{"compound": "AgCd2GaS4", "space_group": "I-42m", "system": "(1 0 0)-oriented surface, 8.6 Å thick", "method": "DFT (PBEsol)", "ionisation energy [eV]": 6.20}
{"compound": "thallium hexafluorogermanate", "space_group": "Fm-3m", "system": "(1 1 0)-oriented surface, 6.0 Å thick", "method": "HSE06 hybrid DFT", "ionisation energy [eV]": 8.61}
{"compound": "Cd3Se2Te", "space_group": "Cc", "system": "(0 1 0)-oriented surface, 11.4 Å thick", "method": "HISS", "ionisation energy [eV]": 6.31}
{"compound": "In6Ga2TeSe7", "system": "sheet", "method": "DFT (PBEsol)", "remark": "doubtful", "ionisation energy [eV]": 5.83}
{"compound": "ordered Cd0.5Hg0.5S", "space_group": "R3m", "system": "(11-20)-oriented surface, 6.2 Å thick", "method": "DFT (PBEsol)", "ionisation energy [eV]": 5.69}
{"compound": "ordered Cs0.5K0.5C", "space_group": "Pnma", "system": "(0 1 0)-oriented surface, 14.6 Å thick", "method": "DFT (PBEsol)", "ionisation energy [eV]": 3.38}
{"compound": "ordered Sn0.8Ge0.2S0.8Se1.2", "space_group": "Cm", "system": "sheet, number of layers: 2", "method": "DFT-LDA", "ionisation energy [eV]": 6.23}
{"compound": "KCuCl2", "system": "(11-20) film, approximately 10 Å thick, indexed in the ordered unit cell, with Rb on the outermost K sites", "method": "r2SCAN meta-GGA", "ionisation energy [eV]": 5.18}